Simulation summary

Calculations on a substitutional carbon impurity at the oxygen site adjacent to a substitutional tantalum impurity at the hafnium site in monoclinic hafnium(IV) oxide (charge -2, spin 1/2, on the O site with 4 Hf at a mean 2.20 Å, about C1 symmetry, nucleus: Hf with 6 O at 2.06 to 2.27 Å and 1 C at 2.19 Å, 3.42 Å from the atom with the most spin) with HSE (remark: hardly checked against measurements for such a metal; the isotropic part lacks core polarization) yield a ¹⁷⁷Hf principal hyperfine coupling constant (smallest in magnitude) of 10.2 MHz, a ¹⁷⁷Hf HFC principal value Aii (second largest in magnitude) of 12.5 MHz and a hafnium-177 hyperfine interaction tensor eigenvalue farthest from zero of 13.5 MHz.